DFT results

1. rocksalt strontium oxide (Fm-3m, #225): DFT-r2SCAN r2SCAN Boltzmann-transport lattice thermal conductivity κl along the best-conducting direction at 300 K 13.44 W m-1 K-1
2. TlNa₃O₂ (Pnma, #62): DFT-r2SCAN r2SCAN Boltzmann-transport lattice thermal conductivity κl along the best-conducting direction at 300 K 3.49 W m-1 K-1
3. CdAl4Sb4S (R3m): DFT-r2SCAN r2SCAN Boltzmann-transport lattice thermal conductivity κl along the best-conducting direction at 300 K 15.04 W m-1 K-1
4. CuGeAsTe (Pca2₁, #29), temperature: 300: DFT-r2SCAN (remark: without scattering by electrons) r2SCAN Boltzmann-transport lattice thermal conductivity κl along the best-conducting direction at 300 K 7.45 W m-1 K-1, isotropic average of the lattice thermal conductivity tensor at 300 K without isotopic disorder (phonon Boltzmann equation, r2SCAN meta-GGA) 7.21 W m-1 K-1, lattice thermal conductivity along the a axis at 300 K from the Boltzmann transport equation with r2SCAN 6.69 W m-1 K-1, κL along b at 300 K (r2SCAN, phonon BTE) 7.11 W m-1 K-1, κL along c at 300 K (r2SCAN-BTE) 7.45 W m-1 K-1
5. Be₃ZnSe₄ (P-43m, #215): DFT-r2SCAN r2SCAN Boltzmann-transport lattice thermal conductivity κl along the best-conducting direction at 300 K 28.82 W m-1 K-1
6. CdCu₂SiSeS₃ (Cm, #8): DFT-r2SCAN r2SCAN Boltzmann-transport lattice thermal conductivity κl along the best-conducting direction at 300 K 4.43 W m-1 K-1
7. 2H-copper aluminum oxide: DFT-r2SCAN r2SCAN Boltzmann-transport lattice thermal conductivity κl along the best-conducting direction at 300 K 80.00 W m-1 K-1, lattice thermal conductivity enhancement on isotopic purification at 300 K (r2SCAN) 1.53 %
8. Cu2ZnSiTe2S2 (C2): DFT-r2SCAN r2SCAN Boltzmann-transport lattice thermal conductivity κl along the best-conducting direction at 300 K 6.06 W m-1 K-1
9. gahnite (zinc aluminate): DFT-r2SCAN r2SCAN Boltzmann-transport lattice thermal conductivity κl along the best-conducting direction at 300 K 29.18 W m-1 K-1
10. CdGe2O5 (P-1): DFT-r2SCAN r2SCAN Boltzmann-transport lattice thermal conductivity κl along the best-conducting direction at 300 K 4.87 W m-1 K-1
11. CaAl₂O₄ (monocalcium aluminate) (Cmcm, #63): DFT-r2SCAN r2SCAN Boltzmann-transport lattice thermal conductivity κl along the best-conducting direction at 300 K 7.22 W m-1 K-1
12. ilmenite-type magnesium titanate: DFT-r2SCAN r2SCAN Boltzmann-transport lattice thermal conductivity κl along the best-conducting direction at 300 K 12.30 W m-1 K-1, lattice thermal conductivity enhancement on isotopic purification at 300 K (r2SCAN) 1.13 %
13. Y₂SiTe (I4₁/amd, #141), temperature: 300, grain: 20: r2SCAN+rVV10 (remark: without scattering by electrons; metallic, and in good metals electrons carry most of the heat; the lattice part leaves out scattering by electrons, so may be too high) r2SCAN Boltzmann-transport lattice thermal conductivity κl along the best-conducting direction at 300 K 14.77 W m-1 K-1, isotropic average of the lattice thermal conductivity tensor at 300 K without isotopic disorder (phonon Boltzmann equation, r2SCAN meta-GGA) 13.68 W m-1 K-1, lattice thermal conductivity along the a axis at 300 K from the Boltzmann transport equation with r2SCAN 14.77 W m-1 K-1, κL along b at 300 K (r2SCAN, phonon BTE) 14.77 W m-1 K-1, κL along c at 300 K (r2SCAN-BTE) 10.34 W m-1 K-1
14. PtSeS (P3m1, #156): r2SCAN+rVV10 r2SCAN Boltzmann-transport lattice thermal conductivity κl along the best-conducting direction at 300 K 81.92 W m-1 K-1
15. VLi₃S₄ (P-43m, #215): DFT-r2SCAN r2SCAN Boltzmann-transport lattice thermal conductivity κl along the best-conducting direction at 300 K 2.59 W m-1 K-1
16. cristobalite-like boron phosphate: DFT-r2SCAN r2SCAN Boltzmann-transport lattice thermal conductivity κl along the best-conducting direction at 300 K 54.68 W m-1 K-1